First-principles data

formula; space group; functional; remark; net magnetic moment [μB/atom]
Li4Zr4O3; R-3m; r2SCAN meta-GGA; -; 0.00
BeInAl2AsSe3S; P1; r2SCAN meta-GGA; -; 0.00
CsPr3Ru6Ir2Si6As2; P-4m2; r2SCAN meta-GGA; 4f moments left out; 0.00
NaZr7Al6C10Bi2; P-3m1; r2SCAN meta-GGA; -; 0.00